Task: estimate the LAK on r2SCAN geometries result for a Ga atom (neighbours O at 1.82, 1.86 and 1.94 Å; nearest metal Zn at 2.83 Å; 1.87 Å from the defect) with the most spin in its sphere at an O vacancy (charge +1; the missing O was bonded to 1 Ga and 2 Zn; nearest metals Ga at 1.9 Å, Zn at 2.3 Å, Zn at 2.3 Å, Zn at 3.1 Å and In at 3.7 Å) in low-density non-crystalline InGaZnO4 (mass density 5.24 g/cm³) (remark: not checked against measurements; a learned potential made the glass; the isotropic part lacks core polarization; this form is never the stable one in HSE06).
Answer: isotropic ⁶⁹Ga hyperfine interaction A_iso 2852 MHz, smallest-magnitude principal value of the ⁶⁹Ga hyperfine tensor 2776 MHz, ⁶⁹Ga hyperfine principal value (intermediate in magnitude) 2778 MHz and gallium-69 principal hyperfine parameter A of largest magnitude 3002 MHz